According to r²SCAN, hydrogen in an interstitial position in orthorhombic Si2N2O (Cmc21) (spin state with total moment 1 μB for defect charge 0 and 0 μB for defect charge -1) (remark: one charge is never the lowest (negative U); this method missed its lab check) has a (0/−) thermodynamic transition level above the valence band edge of 2.61 eV and a (0/−) thermodynamic transition level below the conduction band edge of 3.02 eV. According to rev-vdW-DF2, Ga_Sn in free-standing monolayer 1T-SnS2 (remark: the same atoms are lower as another defect; such values missed their lab check) has a (2+/+) thermodynamic transition level above the valence band edge of -1.07 eV, a (2+/+) thermodynamic transition level below the conduction band edge of 2.55 eV and a position of the +2/+1 defect transition level relative to E_vac of -8.01 eV.